monoclinic K₂SnSe₃(010) surface (P2₁/c) by r2SCAN => surface energy per unit area 0.17 J m-2